compound & symmetry & system & theory & remark & result \\
\hline
4H-silicon carbide & - & (As$_\text{Si}$–Cl$_\text{C}$) defect complex, 4H polytype, charge -1, C1 but nearly Cs symmetry & HSE06 at r²SCAN's lattice & - & shortest Cl–Si bond length at the defect 2.125 Å \\
monoclinic gallium(III) oxide & - & point defect Li$_\text{Ga}$, charge 0, at a 4-fold site of Ga, Cs symmetry, atom: the defect's Li, with 4 O as neighbours & r2SCAN & - & Einstein frequency along the stiffest axis (all other atoms fixed) 538 cm-1; second-highest vibrational wavenumber from the single-atom partial Hessian (all other atoms frozen) 473 cm-1; single-atom vibrational frequency in the softest direction with all other atoms frozen 435 cm-1 \\
sixfold-coordinated site on the α-AlF$_{3}$ (01$\bar{1}$2) surface & - & reaction AlBr* + 2 F* → Al vacancy + AlF2Br(g) at a top Al atom (originally bonded to 6 F), 1.92 nm² cell & RPBE//r²SCAN+rVV10 & not checked against measurements & energy to desorb the etch product 3.03 eV \\
the aqueous cleavage of the Si-N bond of SiF3-NHBH2 (a cluster model of SiBN) by water & - & 3 further explicit waters, in pure water, associative path & PBE0-D3(BJ)/SMD//B3LYP-D4 & this method missed its lab check; ωB97M-V's Si-N barriers are far below those from measured etch rates & ΔG‡(25 °C, largest rise from reactants or any earlier minimum) 47.6 kJ mol⁻¹; base-10 logarithm of the per-bond Eyring rate (s⁻¹) in neat water at 25 °C 4.5 \\
ordered Hf$_{0.5}$Zr$_{0.5}$O$_{2}$ & Pc & (F$_\text{O}$–La$_\text{Hf}$) defect complex, polar orthorhombic phase, Hf and Zr in alternate (001) planes, charge +1, spin 1/2, on the O site with 1 Hf and 2 Zr at a mean 2.11 Å, about C1 symmetry, nucleus: O with 2 Hf at 2.03 to 2.15 Å and 1 Zr at 2.16 Å, 4.55 Å from the atom with the most spin & r²SCAN on HSE06 geometries & a lower, rearranged state exists; in a test radical the isotropic part was over 25% off the all-electron value & ¹⁷O isotropic hyperfine coupling constant -4.97 MHz; anisotropic part b of the ¹⁷O hyperfine interaction (A∥ = a$_{iso}$ + 2b) -5.14 MHz \\
h-boron nitride & P6$_{3}$/mmc & (Al$_\text{B}$–Be$_\text{B}$) defect complex, at the measured lattice, charge 0, spin 1/2, about C1 symmetry, nucleus: N with 3 B at 1.43 to 1.47 Å, 2.4 Å from the atom with the most spin & HSE06 & - & a$_{iso}$(¹⁴N) 4.98 MHz; nitrogen-14 anisotropic hyperfine parameter (A∥ − a)/2 2.65 MHz; C$_{Q}$(¹⁴N) 0.56 MHz; EFG asymmetry parameter η 0.64; net unpaired spin inside the atomic Voronoi polyhedron 0.045 electrons; atomic s spin population ρ$_{s}$ (PAW sphere) 0.002 electrons \\
wurtzite gallium nitride & P6$_{3}$mc & point defect Ir$_\text{Ga}$, charge +1, spin 1/2, about Cs symmetry, nucleus: Ga with 4 N at 1.93 to 1.99 Å, 3.13 Å from the atom with the most spin, mean of 2 alike & HSE06 & the isotropic part lacks core polarization & smallest-magnitude principal value of the ⁶⁹Ga hyperfine tensor -11.7 MHz; middle principal value of A(⁶⁹Ga) by magnitude -13.9 MHz; ⁶⁹Ga principal hyperfine coupling constant (largest in magnitude) -15.0 MHz \\
aqueous equilibrium [Sc(H2O)7]³⁺ + Cl⁻ ⇌ [ScCl(H2O)5]²⁺ + 2 H2O & - & - & DLPNO-CCSD(T)/CBS//B3LYP-D4 plus ωB97M-V/SMD solvation with no outer waters & the same calculation in ωB97M-V/SMD missed its lab check; the method's mean absolute error on like measurements is 9.5 log units & log10 of the complex formation constant at 25 °C 11.8 \\
gallium zinc oxide (amorphous, 1 Ga per 1 Zn) & - & O atom (neighbours Ga at 1.93 Å (which has 5 O), Ga at 1.95 Å (4 O), Zn at 2.01 Å (4 O), Zn at 2.22 Å (4 O); 2.64 Å from the defect) at an O vacancy (charge 0; the missing O was bonded to 1 Ga and 3 Zn; nearest metals Zn at 1.4 Å, Zn at 1.8 Å, Zn at 2.1 Å, Ga at 2.2 Å and Ga at 3.5 Å) & r2SCAN & such values missed their lab check; a learned potential made the glass & ¹⁷O quadrupolar coupling constant C_Q -2.37 MHz; EFG asymmetry parameter η 0.66 \\
RuAl & Pm-3m & Bi-for-Al substitution, chemical potentials bounded by the elemental phases or spontaneous vacancy formation, competing compounds not considered & RPBE on r²SCAN geometries & not checked against measurements & heat of solution of bulk bismuth at the Ru-rich limit 1.67 eV; heat of solution of bulk bismuth at the Al-rich limit 2.94 eV \\
(110) surface of silicon with every outermost atom terminated by a single hydrogen atom & - & etch step (*Si)(*SiH)SiBr2 → the surface without it + SiBr2(g) (SiBr2 leaving; once the site has reacted with 1 HBr), 1.25 nm² cell & r²SCAN+rVV10 & - & outward surface dipole change per cell from before to after the step, with any gas-phase product removed 0.20 e Å \\
InGaZnO$_{4}$ (IGZO) & P2/m & point defect Rh$_\text{Ga}$, Ga and Zn ordered in rows, charge -1, spin 1/2, about Cs symmetry, nucleus: Ga with 5 O at 1.87 to 2.15 Å, 5.51 Å from the atom with the most spin & r²SCAN on HSE06 geometries & rough, as it's sensitive to the k-mesh; the isotropic part lacks core polarization; in a test radical the isotropic part was over 25% off the all-electron value & Fermi contact term for ⁶⁹Ga 8.60 MHz; axial hyperfine coupling constant b of ⁶⁹Ga (with A∥ = a + 2b) 0.56 MHz \\
Si$_{0.5}$Ge$_{0.5}$(100) slab with one Si-bound OH and one Ge-bound H per dimer, alternating between the two sides of the row & - & surface Ge atom (bonded to H and 2 Ge, and to Cl of the adsorbate; 1.6 Å below the adsorbate-free surface's top heavy atom) beside reacted Cl2 (split into Cl (on Ge) and Cl (on Si)), coverage 0.82 per nm² & r²SCAN ΔSCF on r²SCAN+rVV10 geometries & one random arrangement of the alloy; a 3p hole stands in for the 3d one; other products may be lower & binding energy E$_{b}$ of the germanium 3d5/2 level with respect to the vacuum level of the surface without adsorbates (calibrated to one measured line) 34.21 eV; binding energy offset of the germanium 3d5/2 photoemission peak from the substrate's own peak 0.89 eV; Ge 3d5/2 initial-state shift vs. the substrate line 0.61 eV; Ge 3d5/2 core-level shift from the substrate line (final-state part only) 0.28 eV \\
isolated slab with 6 metal-atom layers built from bulk ferroelectric Pca21 HfO$_{2}$ in the (100) orientation & - & polar axis c, 1×2 cell, bare, doped with 1 Ce for Hf per 51 Å² cell, dopants in the second cation layer & one-shot HSE06 on r²SCAN+rVV10 orbitals and geometries & not checked against measurements; the k-mesh can miss a band edge & ionization potential (IP) at the face nearest the dopants 8.33 eV; far-side ionization potential (IP) 8.44 eV; electron affinity χ on the dopant side 3.75 eV; E$_{vac}$ − E$_{CBM}$ at the far surface 3.86 eV; calculated bandgap energy (counting any surface states) 4.6 eV \\
ordered In$_{0.5}$Al$_{0.5}$P & P$\bar{4}$m2 & point defect Na$_\text{In}$ & DD-RSH-CAM & a further charge may be stable & highest stable charge state 1 e; lower limit of the stable charge states -2 e \\
Cl diffusion into the Mo(111) surface & - & 1.9 Cl atoms/nm², from its most stable site on the surface to that 2.15 to 4.3 Å deep & RPBE on rescaled rev-vdW-DF2 geometries & not checked against measurements; the saddle leads to a state with a displaced host atom & effective barrier for the overall process, ZPE not included 8.59 eV \\
θ-Al2O3 & C2/m & Ga on Al's site next to interstitial H, charge 0, spin 1/2, on the Al site with 4 O at a mean 1.77 Å, about C1 symmetry, nucleus: H with 1 O at 1.49 Å, part of the defect and with the most spin & HSE06 & this charge is never the stable one & isotropic component of the ¹H hyperfine tensor 886 MHz; ¹H anisotropic hyperfine constant b (A∥ = a + 2b) 8.21 MHz; net unpaired spin inside the atomic Voronoi polyhedron 0.514 electrons; atomic s spin population ρ$_{s}$ (PAW sphere) 0.230 electrons; p-orbital spin population in the atom's PAW sphere 0.008 electrons \\
β-silicon nitride & - & (Al$_\text{Si}$–Al$_\text{Si}$) defect complex, charge -1, spin 1/2, about Cs symmetry, nucleus: Si with 4 N at 1.69 to 1.75 Å, 4.4 Å from the atom with the most spin, mean of 2 alike & r²SCAN on HSE06 geometries & the isotropic part lacks core polarization & isotropic part of the ²⁹Si hyperfine tensor 0.99 MHz; ²⁹Si anisotropic HFCC A$_{aniso}$ (A∥ = A$_{iso}$ + 2A_aniso) -0.14 MHz \\
a-InGaZnO (In:Ga:Zn = 2:1:3) & - & Zn atom (bonded to 5 O; to 4 O without the defect; 3.97 Å from the defect) at an O vacancy holding two H (charge 0; as two H on metals; the missing O was bonded to 4 In; nearest metals In at 2.2 Å, In at 2.3 Å, In at 2.4 Å, In at 2.8 Å and Zn at 3.0 Å) & HSE06 on r²SCAN geometries & such values missed their lab check; a learned potential made the glass & electric quadrupole interaction constant C_Q(⁶⁷Zn) -33.7 MHz \\
H(ads) on Ir(111) with an existing PF$_{3}$ coverage of 2.9 nm⁻² & - & 1.03 nm² cell & rev-vdW-DF2 & - & minimum adsorbate–surface H–Ir distance 1.60 Å \\
amorphous phase of HfAl$_{2}$O$_{5}$ & - & one Ar atom, at one cell's bottleneck, in a ring of 4 Al, 1 Hf and 5 O atoms, centred 0.97 Å from the nearest atom of the undisturbed glass, closest contact Ar to Al 2.41 Å & r²SCAN on r²SCAN+rVV10 geometries & not checked against measurements; a learned potential made the glass; bonds of the glass change; a lower path may be missing & gas permeation barrier, taken as the maximum insertion energy along the easiest path through the glass with respect to the free gas 5.57 eV; percolation barrier for diffusion through the glass, measured from the deepest site 4.10 eV \\
wurtzite aluminum nitride & P6$_{3}$mc & (Sc$_\text{Al}$–Ti$_\text{Al}$) defect complex, in its lowest form at each charge & HSE06 & its two charges lie on unlike sites or axes; not checked against measurements & (0/-1) charge transition level above the VBM at -1.5% hydrostatic volume change 4.810 eV; (0/-1) charge transition level above the VBM at +1.5% hydrostatic volume change 4.734 eV; (0/-1) charge transition level above the VBM at -2% biaxial strain in the (001) plane 5.094 eV; (0/-1) charge transition level above the VBM at +2% biaxial strain in the (001) plane 4.446 eV; CTL (0/-1) from the valence band edge at -1% strain, [100] uniaxial loading, most favourable orientation 4.839 eV; CTL (0/-1) from the valence band edge at +1% strain, [100] uniaxial loading, most favourable orientation 4.723 eV \\
the reaction Ni(CH2CHCH2)2* → Ni(CH2CHCH2)* + CH2CHCH2* on Si-terminated NiSi2(111) precovered with 5.2 CH2CHCH2 per nm² & - & 1.15 nm² cell & optB88-vdW//rev-vdW-DF2 & the same calculation in rev-vdW-DF2 missed its lab check on clean surfaces' barriers; the surface itself rearranges; it may split as it lands; the layer has a lower arrangement that the search missed; the layer rearranges into a higher form than its reference, and a lower one may exist; the search may have missed a lower arrangement of the layer & barrier height from the adsorbed reactant to the transition state 0.73 eV \\
intermediate of the gas-phase ligand exchange MoCp2Cl2 + AlCl3 → MoCpCl3 + AlCpCl2 & - & singlet, with both the old and the new bonds & ωB97X-D3(BJ) & spin-contaminated & Al-C internuclear distance for the bond formed in going from reactants to products 2.07 Å; Mayer bond index of the Al-C bond that the reaction creates 0.93 \\